Task: estimate the r2SCAN result for the point defect Ga_Ge (4-fold site) in ordered Ge2.5Si0.5N4 [F-43m, no. 216] (1 in every 10 substituted).
Answer: total magnetic moment per cell 1 Bohr magnetons and largest atomic spin magnetic moment 0.105 Bohr magnetons

Q: What does r2SCAN give for Hf substituting for Nb in TaNbO5 [Immm] (1 in 4) (remark: doubtful: the cell isn't fully relaxed)?
A: The total magnetic moment per cell is 0.079 Bohr magnetons and the largest atomic spin magnetic moment is 0.055 Bohr magnetons.

Task: estimate the HSE06 result for the point defect Pb_In in ordered In0.25Ga0.75Se0.75S0.25 [P3m1, no. 156] (1 in every 4 substituted) (remark: doubtful).
Answer: total magnetic moment per cell 0.500 Bohr magnetons and largest atomic spin magnetic moment 0.103 Bohr magnetons

Q: What does PBE give for Sn substituting for Bi in a sheet of BiOBr (1 in 8)?
A: The total magnetic moment per cell is 1 Bohr magnetons and the largest atomic spin magnetic moment is 0.528 Bohr magnetons.

Q: What does PBEsol give for the point defect Zn_Na in nitratine (NaNO3) (1 in every 8 substituted) (remark: doubtful: the moment doesn't fit the electron count, so bands are partly filled on this k-mesh)?
A: The total magnetic moment per cell is 0.763 Bohr magnetons and the largest atomic spin magnetic moment is 0.052 Bohr magnetons.

Task: estimate the PBE+D3(BJ) result for the point defect S_N (site 4 of 4) in α-Si3N4 (1 in every 16 substituted) (remark: doubtful: the moment doesn't fit the electron count, so bands are partly filled on this k-mesh).
Answer: total magnetic moment per cell 0.859 Bohr magnetons and largest atomic spin magnetic moment 0.064 Bohr magnetons

Q: What does r2SCAN give for the point defect V_Al^{0} (site 3 of 4) in ordered In0.2Al0.8Sb [P1, no. 1] (supercell size: 30 atoms) (remark: doubtful)?
A: The total magnetic moment per cell is 1 Bohr magnetons.

Task: estimate the PBEsol result for the point defect Ge_P in TlInP2S7 [C2, no. 5] (with 16.7% germanium) (remark: doubtful).
Answer: total magnetic moment per cell 0.000 Bohr magnetons and largest atomic spin magnetic moment 0.000 Bohr magnetons

Task: estimate the rev-vdW-DF2 result for the point defect V_Sb^{0} (5-fold site) in BiSbS3 [Cm, no. 8] (supercell size: 30 atoms) (remark: doubtful).
Answer: total magnetic moment per cell 0.002 Bohr magnetons and largest atomic spin magnetic moment 0.000 Bohr magnetons

Task: estimate the RPBE result for the point defect Hg_In in ordered In0.5GaAl0.5O3 [R3, no. 146] (1 in every 4 substituted).
Answer: total magnetic moment per cell 1 Bohr magnetons and largest atomic spin magnetic moment 0.127 Bohr magnetons

Q: What does LDA give for the point defect Fe_Ti in TiTaW2Mo4 [R-3m, no. 166] (1 in every 4 substituted) (remark: doubtful)?
A: The total magnetic moment per cell is 1.712 Bohr magnetons.

Q: What does r2SCAN give for the point defect N_O (next to 2 Ge and 1 Ti) in TiGeO4 [Cmmm, no. 65] (with 25% nitrogen)?
A: The total magnetic moment per cell is 1 Bohr magnetons.

Q: What does PBE give for the point defect V_F^{0} (site 4 of 4) in a sheet of BaPbSn2F8 (supercell size: 24 atoms)?
A: The total magnetic moment per cell is 1 Bohr magnetons and the largest atomic spin magnetic moment is 0.227 Bohr magnetons.

Q: What does PBEsol give for the point defect V_P^{0} (site 1 of 4) in In5Ga2P7 [Cm, no. 8] (supercell size: 28 atoms) (remark: doubtful: the moment doesn't fit the electron count, so bands are partly filled on this k-mesh)?
A: The total magnetic moment per cell is 0.860 Bohr magnetons and the largest atomic spin magnetic moment is 0.107 Bohr magnetons.

Q: What does PBE give for the point defect Ni_Cu in CuInPI [I212121, no. 24] (1 in every 8 substituted) (remark: doubtful)?
A: The total magnetic moment per cell is 0.260 Bohr magnetons and the largest atomic spin magnetic moment is 0.127 Bohr magnetons.

Q: What does PBE give for the point defect Sn_Nb in ferroelectric LiNbO3 [R3c, no. 161] (1 in every 8 substituted) (remark: doubtful)?
A: The total magnetic moment per cell is 1 Bohr magnetons.

Q: What does r²SCAN+D3(BJ)-ATM give for a neutral Ta interstitial in Ta3NbN4O4 [Cm] (36-atom cell)?
A: The total magnetic moment per cell is 1 Bohr magnetons and the largest atomic spin magnetic moment is 0.197 Bohr magnetons.

Q: What does r2SCAN give for the point defect N_O (site 1 of 4) in Sr3Ti2SnO9 [P4/mmm, no. 123] (1 in every 18 substituted)?
A: The total magnetic moment per cell is 1 Bohr magnetons and the largest atomic spin magnetic moment is 0.507 Bohr magnetons.

Task: estimate the WC result for the point defect Li_Ge (next to 2 Se and 1 Te) in a sheet of ordered GeSe0.75Te0.25 (1 in every 16 substituted) (remark: doubtful).
Answer: total magnetic moment per cell 0.484 Bohr magnetons and largest atomic spin magnetic moment 0.105 Bohr magnetons

Q: What does PBE give for the point defect Al_P^{0} in ordered Ga0.25Al0.75P0.25As0.75 [R3m, no. 160] (supercell size: 32 atoms) (remark: doubtful: the moment doesn't fit the electron count, so bands are partly filled on this k-mesh)?
A: The total magnetic moment per cell is 1.556 Bohr magnetons and the largest atomic spin magnetic moment is 0.123 Bohr magnetons.

Task: estimate the r2SCAN result for the point defect C_N (next to 3 Si) in ordered Ge1.5Si1.5N4 [P-6, no. 174] (with 6.25% carbon).
Answer: total magnetic moment per cell 1 Bohr magnetons and largest atomic spin magnetic moment 0.394 Bohr magnetons

Q: What does LDA give for the point defect Pb_Al (site 2 of 3) in ordered Ga0.5Al1.5O3 [R3, no. 146] (1 in every 12 substituted)?
A: The total magnetic moment per cell is 0.926 Bohr magnetons and the largest atomic spin magnetic moment is 0.246 Bohr magnetons.

Q: What does r²SCAN+D4 give for the point defect H_i^{0} in LiSi2N3 [Cmc21, no. 36] (supercell size: 36 atoms)?
A: The total magnetic moment per cell is 1 Bohr magnetons and the largest atomic spin magnetic moment is 0.058 Bohr magnetons.

Task: estimate the LDA result for the point defect V_As^{0} in chalcopyrite BeSiAs2 (supercell size: 32 atoms).
Answer: total magnetic moment per cell 0.923 Bohr magnetons and largest atomic spin magnetic moment 0.101 Bohr magnetons

Task: estimate the PBE+D3(BJ) result for the point defect P_S (next to 3 W) in ordered W0.5Mo0.5STe [P3m1, no. 156] (with 25% phosphorus) (remark: doubtful).
Answer: total magnetic moment per cell 0.110 Bohr magnetons and largest atomic spin magnetic moment 0.035 Bohr magnetons

Task: estimate the r2SCAN result for a neutral Ir vacancy (site 2 of 2) in a sheet of BiIr2NbS8 (36-atom cell).
Answer: total magnetic moment per cell 1 Bohr magnetons and largest atomic spin magnetic moment 0.257 Bohr magnetons

Task: estimate the PBEsol result for a neutral Cu interstitial in rhombohedral LaOF [R-3m] (24-atom cell).
Answer: total magnetic moment per cell 1 Bohr magnetons and largest atomic spin magnetic moment 0.207 Bohr magnetons

Q: What does LDA give for the point defect O_Cl in B2 KCl [Pm-3m, no. 221] (1 in every 16 substituted)?
A: The total magnetic moment per cell is 1 Bohr magnetons.

Q: What does r2SCAN give for the point defect Pd_Rh in 3R-CuRhO2 (with 14.3% palladium) (remark: doubtful)?
A: The total magnetic moment per cell is 1 Bohr magnetons and the largest atomic spin magnetic moment is 0.668 Bohr magnetons.

Task: estimate the vdW-DF-cx result for the point defect Sb_Sn in cotunnite-type SnCl2 (1 in every 8 substituted).
Answer: total magnetic moment per cell 1 Bohr magnetons and largest atomic spin magnetic moment 0.672 Bohr magnetons

Task: estimate the PBEsol result for the point defect As_O in hafnon (HfSiO4) (1 in every 24 substituted).
Answer: total magnetic moment per cell 1 Bohr magnetons and largest atomic spin magnetic moment 0.359 Bohr magnetons

Task: estimate the LDA result for the point defect As_Al^{0} (site 2 of 5) in ordered AlP0.2As0.8 [R3m, no. 160] (supercell size: 40 atoms).
Answer: total magnetic moment per cell 0.003 Bohr magnetons and largest atomic spin magnetic moment 0.000 Bohr magnetons